Simulation summary

Within DD-PBE0 on HSE06 geometries, the (Si_Ga–V_Ga) defect complex in gallium(III) arsenide (charge -1, spin 1/2, about C1 symmetry, nucleus: As with 3 Ga at 2.45 Å, with the most spin) (remark: rough, as it's sensitive to the k-mesh) is found to have a quadrupole coupling eQVzz/h of ⁷⁵As of 54.4 MHz.
Within optB86b-vdW on r2SCAN geometries, Ptᵢ in cubic nickel disilicide (No. 225) (remark: not checked against measurements; it pushes an atom of Ni off its site) is found to have a solution energy (against bulk Pt) of 0.88 eV.
inward diffusion of B at the Ru(10-10) surface (1.4 B atoms/nm², from its most stable site up to 2.15 Å deep to that 2.15 to 4.3 Å deep) was studied in BEEF-vdW + harmonic transition-state theory on rescaled rev-vdW-DF2 geometries and vibrations (remark: not checked against measurements; a host atom moved far off its site), where its log10 of the rate constant in s⁻¹ (200 °C) equals -13.1, its log10 of the rate constant in s⁻¹ (300 °C) equals -8.6 and its log10 of the rate constant in s⁻¹ (400 °C) equals -5.4.
A Zn atom (neighbours O at 1.92, 2.00, 2.01 and 2.02 Å; nearest metal Zn at 2.92 Å; 3.98 Å from the defect) at an O vacancy with one H 2.9 Å away (charge 0; as H on metal; the missing O was bonded to 3 In and 1 Ga; the metals nearest to the vacant site are In at 1.8 Å, In at 2.2 Å, Ga at 2.2 Å, In at 3.4 Å and In at 3.6 Å) in amorphous InGaZnO₄ (a-InGaZnO₄) was studied in HSE06 on r2SCAN geometries (remark: a learned potential made the glass; it may ionize in a larger cell; this form is never the stable one in HSE06), where its net s spin on the atom (in its PAW sphere) equals 0.003 electrons, its net p spin on the atom (in its PAW sphere) equals 0.002 electrons and its net d spin on the atom (in its PAW sphere) equals 0.001 electrons.
Within r2SCAN+rVV10, the band of the antisymmetric W-F stretch of F bonded to Mo and W (2 modes per cell) at the reacting site after the step WF6 → WF5* + F* on bare Mo(110) surface (A_cell = 1.1 nm²) (remark: the product may have lower forms) is found to have a mean length of the stretching bonds of 1.976 Å and a Cartesian force constant between the bond's two atoms (along the bond) of 12.9 eV/Å².
The band of the O-H stretch of weakly hydrogen-bonded OH bonded to Si (2 modes per cell) at the reacting site after the step Al-O-H* + HfCl4 → Al-O-HfCl3* + HCl (earlier: AlMe3 monomer binds at O-H and loses Me as CH4, then H2O replaces the grafted group's Me with OH, releasing CH4 (twice)) on Q³ α-cristobalite SiO₂(101) surface (4.9 SiOH nm⁻²) (A_cell = 1.6 nm²) was studied in rev-vdW-DF2 (remark: not checked against measurements; the product may have lower forms), where its infrared intensity (per cell, field normal to the surface) equals 100 km/mol.
An O atom (bonded to 1 In and 3 Zn; 2.93 Å from the defect) at an O vacancy holding one H (charge -1; as H on metal; the missing O was bonded to 3 In and 1 Zn; nearest metals In at 2.0 Å, Zn at 2.4 Å, In at 2.4 Å, In at 2.5 Å and Zn at 2.9 Å) in non-crystalline In–Ga–Zn oxide with [In]:[Ga]:[Zn] = 2:1:3 was studied in DFT (r2SCAN) (remark: such values missed their lab check; a learned potential made the glass; metals trap two of the electrons, and in HSE06 such forms are almost never as stable as charge +1; includes a lasting rearrangement of the glass), where its quadrupole coupling C_Q of ¹⁷O equals 2.79 MHz and its field-gradient asymmetry η equals 0.75.
Within r2SCAN ΔSCF, a Ga atom (neighbours O at 1.82, 1.88 and 1.89 Å; H at 1.57 Å; nearest metal Zn at 3.15 Å; 1.57 Å from the defect) at interstitial H (charge -1; as H on metal; nearest metals Ga at 1.6 Å, Zn at 2.9 Å, Zn at 3.1 Å, Ga at 3.2 Å and Zn at 3.4 Å) in amorphous Ga-Zn oxide (Ga:Zn = 1:2) (remark: not checked against measurements; a learned potential made the glass; usually not the lowest form at this charge; without the cell's charged background, about 0.2 eV higher per unit of positive charge) is found to have a core-level Ga 2p binding-energy shift (relative to its element's mean in the defect-free film) of -0.50 eV.
An F atom (bonded to Si of the surface) of reacted XeF2 (split into Xe (with no bond to the surface), F (on Ge and Si) and F (on Si)) on Si₀.₅Ge₀.₅(100)(2×1) surface with one chlorine atom bonded to each end of every dimer (areal coverage of 0.82 per square nanometer) was studied in r2SCAN+rVV10 (remark: one random arrangement of the alloy; other products may be lower), where its bond length F-Si (to the surface) equals 1.65 Å and its height above the adsorbate-free surface's top heavy atom equals -0.8 Å.
Mg at the coincidence-site interface formed by Mo(110) and 3C-SiC(111) with Si termination (one impurity atom per 0.84 nm², near-coincidence match of 6:5 surface cells, in-plane rotation 19.5°, misfit accommodated by straining SiC 2.3% and 0.2%) was studied in RPBE (remark: the same calculation in r2SCAN missed its lab check; an idealized interface, with no sites tried inside the SiC; includes a transfer of charge that parted faces wouldn't have), where its Rice-Wang change in the work of separation per solute atom (negative if embrittling) (solute on the SiC fracture surface) equals -1.39 eV.
HfS2 (P-3m1) with V on 4.17% of the Hf sites (6.2×10²⁰ cm⁻³) (bulk layered crystal, periodic array of neutral dopants, at the undoped r2SCAN+rVV10 lattice, no spin-orbit coupling) was studied in LAK on r2SCAN+rVV10 geometries (remark: not checked against measurements), where its mean energy of the majority-spin V d level in the conduction band (above the valence band edge) equals 2.49 eV, its bottom of the majority-spin V d level in the conduction band (above the valence band edge) equals 2.40 eV, its top of the majority-spin V d level in the conduction band (above the valence band edge) equals 2.59 eV, its filling of the majority-spin V d level in the conduction band equals 0.0 % and its share on V of the majority-spin V d level in the conduction band equals 34 %.
N on O's site next to a vacancy of O in monoclinic HfO2 (P21/c) (on the O site with 4 Hf neighbours at a mean 2.20 Å and the O site with 3 Hf neighbours at a mean 2.08 Å, net spin 1 μB at charge +2 and 0 μB at charge +1, in a metastable form at charge +2) was studied in DFT (r2SCAN) (remark: one charge is never the lowest (negative U); such barriers missed their lab check, and real ones can be far lower), where its classical capture barrier from the configuration-coordinate curves (electron capture at charge +2) equals 2.19 eV.
AlH(CH3)2 adsorbed on Al-terminated RuAl(100) precovered with 2.5 Me-amd per nm² (1.61 nm² cell, Me-amd: N,N'-dimethylacetamidinate) was studied in optB88-vdW//rev-vdW-DF2 (remark: the same calculation in rev-vdW-DF2 missed its lab check on clean surfaces; the clean surface's cell may differ in width), where its change in adsorption energy from the clean surface (positive if weaker) equals 0.19 eV.
The reaction P-O + CH3OH → P-OCH3 + H-O of one molecule with one P-O bond in BPSG dielectric containing three boron and two phosphorus atoms per 14 silicon atoms (represented by Si₂₈B₆P₄O₇₅) (single bond site chosen for a low-lying transition state (P–O, 1.58 Å), P attacked with 4 O bonded, O leaving with 1 P and 1 Si bonded at 137° to the bond, molecule in place but unreacted) was studied in r2SCAN+rVV10 (remark: the glass is a bond-switching model), where its distance from the attacked P to the leaving O equals 1.58 Å, its distance from the attacked P to the molecule's O equals 3.06 Å, its distance from the molecule's O to the transferred H equals 0.98 Å and its distance from the leaving O to the transferred H equals 4.12 Å.
The recoil ejection of I from the surface of H-capped Si(111) (one H per first-layer Si) functionalized with 0.9 I per nm² by displacement of H (T = 0 K, cell area A = 1.15 nm², outward recoil ⊥ surface, outermost I bound to 1 surface Si) was studied in DFT (r2SCAN) (remark: Bader's method divides the host's own bonds unreliably), where its mean Bader charge of the Si bonded to it (before the kick) equals 0.22 e.
Within rev-vdW-DF2, an ordered monolayer of the alkyne C10H18 (R-C≡CH → RCC* + ½ H2, R = octyl) on pristine Ta(110) (4.35 molecules/nm², 1 per cell) is found to have a number of gauche bonds in the tails of 0 per cell, a mean number of bonds to the surface of 6 per molecule and a mean bond length from the molecule's C to the surface's Ta of 2.24 Å.
zinc blende GaN with Sb on 16.7% of the cation sites (stress-free, one quasi-random Ga40Sb8N48 cell) was studied in r2SCAN+rVV10, where its effective coordination number of Ga equals 4.0, its mean bond length of Ga equals 1.959 Å, its effective coordination number of Sb equals 3.4, its mean bond length of Sb equals 2.153 Å, its effective coordination number of N equals 3.7 and its mean bond length of N equals 1.972 Å.
Within DFT (r2SCAN), a free-standing 2.4 nm thick (111) film of Al2Sc (Fd-3m) (21 atomic layers, both faces Al-terminated and cut 1.64 Å above the next Sc layer, 300 K, current along [10-1]) (remark: not checked against measurements) is found to have a ballistic conductance per width (Fermi level shifted by -0.2 eV) of 15.1 G₀/nm, a ballistic conductance per width (Fermi level shifted by -0.1 eV) of 14.9 G₀/nm, a ballistic conductance per width (Fermi level shifted by +0.1 eV) of 10.9 G₀/nm and a ballistic conductance per width (Fermi level shifted by +0.2 eV) of 10.6 G₀/nm.
Within r2SCAN on HSE06 geometries, Tc_Al in aluminum nitride (charge -2, spin 2, about Cs symmetry, nucleus: Al with 4 N at 1.82 to 1.91 Å, 3.33 Å from the atom with the most spin, mean of 2 alike) (remark: the isotropic part lacks core polarization) is found to have an isotropic ²⁷Al hyperfine coupling a of 3.94 MHz and an axial ²⁷Al hyperfine coupling b (A∥ = a + 2b) of 0.42 MHz.
Within LAK on r2SCAN geometries, a Ga atom (bonded to 4 O at 1.84 to 1.92 Å) (the higher in coupling of 2 such) in non-crystalline In–Ga–Zn oxide with [In]:[Ga]:[Zn] = 2:3:1 (defect-free quenched configuration #7) (remark: such values missed their lab check; a learned potential made the glass; the sign means little, as η is near 1) is found to have a quadrupole coupling C_Q of ⁷¹Ga of 19.0 MHz.
Within DFT (r2SCAN), Mo substituting for Al at the Σ9 (221)[1-10] symmetric tilt grain boundary in CsCl-type NiAl (one solute atom per 0.74 nm²) (remark: not checked against measurements; the cut leaves faces that lie above the crystal's plain ones) is found to have a Rice-Wang change in the work of separation per solute atom (negative if embrittling) (solute at its most stable site on either fracture surface) of 0.08 eV, a change in the work of separation per area (solute at its most stable site on either fracture surface) of 0.02 J/m² and a free-surface segregation energy from a substitutional site in bulk NiAl (negative if bound) (solute at its most stable site on either fracture surface) of -0.84 eV.
Within binary-encounter-Bethe (BEB) theory on Hartree-Fock orbitals with an ωB97M-V threshold, gaseous BH2(NiPr2) (name: (diisopropylamino)borane) (remark: not checked against measurements) is found to have an electron energy at the peak of the ionization cross section of 76 eV.
Within HSE06 on r2SCAN geometries, an In atom (neighbours O at 2.13, 2.13, 2.13, 2.17, 2.34 and 2.51 Å; nearest metal Ga at 3.17 Å; 4.41 Å from the defect) at an O vacancy holding one H (charge 0; as H on metal; the missing O was bonded to 3 Ga; nearest metals Ga at 1.6 Å, Ga at 1.9 Å, Ga at 2.3 Å, In at 3.3 Å and In at 3.7 Å) in amorphous oxide of In and Ga in the atomic ratio 1:2 (remark: not checked against measurements; a learned potential made the glass; it may ionize in a larger cell; this method's Ga and In couplings were 30 to 70% too small in two measured radicals; the isotropic part lacks core polarization; this form is never the stable one in HSE06) is found to have an isotropic ¹¹⁵In hyperfine coupling of 209 MHz, a principal ¹¹⁵In hyperfine value (smallest in size) of 206 MHz, a principal ¹¹⁵In hyperfine value (middle in size) of 207 MHz and a principal ¹¹⁵In hyperfine value (largest in size) of 215 MHz.
Within rev-vdW-DF2, an ordered monolayer of C6H6O (R-OH → RO* + H*, R = phenyl, H* on a surface anion) on bare monoclinic ZrO2(-111) (2.25 molecules per nm², 1 per cell) (remark: this kind of calculation missed its lab check; such changes were mostly too negative) is found to have a change in work function on coating (the step in the vacuum level, with no band bending) of -0.53 eV.
Within PBEsol on r2SCAN geometries, Pt-for-Hf substitution in amorphous Hf₄₁Si₁₁N₄₈ (averaged over the different sites) (remark: not checked against measurements; a learned potential made the glass) is found to have a substitution energy (against bulk Pt and bulk Hf) of 2.99 eV.
Within LAK on r2SCAN geometries, an O atom (bonded to 3 In and 1 Ga; to 2 In and 1 Ga without the defect; 3.07 Å from the defect) at an O vacancy (charge 0; the missing O was bonded to 4 In; nearest metals In at 1.8 Å, In at 2.0 Å, In at 2.4 Å, In at 2.7 Å and In at 3.6 Å) in non-crystalline In–Ga–Zn oxide with [In]:[Ga]:[Zn] = 4:1:1 (remark: such values missed their lab check; a learned potential made the glass; it may ionize in a larger cell) is found to have a quadrupole coupling C_Q of ¹⁷O of 3.80 MHz.
Within r2SCAN+rVV10, the Pt(111)/w-AlN(0001)/Pt(111) capacitor in short circuit (8 cation planes thick, fcc Pt strained to fit the film, abrupt single-domain model, with 1/3 N removed for each outermost cation at its top interface, polarized away from the top interface, at the interface that the polarization points away from) (remark: not checked against measurements; an electrode reconstructed) is found to have an areal density of contacts from the film's N to the electrode's Pt of 8.0 per nm², a shortest length of contacts from the film's N to the electrode's Pt of 2.15 Å, a mean length of contacts from the film's N to the electrode's Pt of 2.15 Å, an areal density of contacts from the film's Al to the electrode's Pt of 32.0 per nm², a shortest length of contacts from the film's Al to the electrode's Pt of 2.41 Å and a mean length of contacts from the film's Al to the electrode's Pt of 2.76 Å.
Within r2SCAN+rVV10, ZrO₂ in the tetragonal P42/nmc phase with 3.12% germanium and 3.12% tin substitution on the cation sublattice (fully relaxed, single Zr₃₀GeSnO₆₄ SQS) (remark: not checked against measurements) is found to have a shortest edge of the pseudocubic cell of 5.077 Å, a middle edge of the pseudocubic cell of 5.078 Å and a longest edge of the pseudocubic cell of 5.211 Å.
indium-doped CdTe (F-43m) with a dopant concentration of 2.3×10²⁰ atoms/cm³ (1.56% of the cadmium replaced) (ordered doping with neutral centers, lattice parameters constrained to undoped r2SCAN+rVV10 values, excluding spin-orbit coupling) was studied in TASK on r2SCAN geometries (remark: not checked against measurements; its carriers are neither clearly free nor bound), where its magnetic moment per dopant equals 0.93 μB, its magnetic moment on In equals 0.16 μB and its magnetic moment on In's neighbors equals 0.31 μB.
Within hybrid DFT (HSE06), Be on B's site next to interstitial H in BN (F-43m) (charge -1, spin 1/2, about C3v symmetry, nucleus: N with 3 B at 1.52 Å and 1 Be at 1.64 Å, 3.13 Å from the atom with the most spin) (remark: this charge is never the stable one) is found to have a net p spin on the atom (in its PAW sphere) of 0.007 electrons.
A C atom (in C12H30MoN4; bonded to N and 3 C; one of 2 alike) of reacted Mo(NtBu)2(NMe2)2 (split into C10H24MoN3 (on W) and C2H6N (on W)) on pristine W(110) (areal coverage of 0.67 per square nanometer) was studied in r2SCAN on r2SCAN+rVV10 geometries (remark: other products may be lower), where its Bader charge of C (ground state) equals 0.41 e, its Bader charge of C (with the core hole, counting its charge) equals -0.66 e, its adsorbate's gain of Bader electrons with the core hole (which overstates the charge transfer) equals 0.65 and its range of the initial-state C 1s shifts over the like atoms (highest less lowest) equals 0.08 eV.
Vacancy-assisted Rh migration in trigonal Ni₂Al₃ (No. 164) (substituting for Ni, as a complex with a vacant Ni site) was studied in DFT (r2SCAN), where its Bader charge of Rh (at the transition state) equals -2.26 e, its magnetic moment of Rh (at the transition state) equals 0 μB, its relaxation volume (at the transition state) equals 7.4 Å³ and its shortest Rh-Al distance (at the transition state) equals 2.28 Å.